First-principles data

## Ca2O3Zn [No. 71]
DFT (PBE) results
formation energy from the elements: -2.4 eV per atom

## O7P2Si [No. 176]
PBE+D3 results
formation energy from the elements: -2.3 eV per atom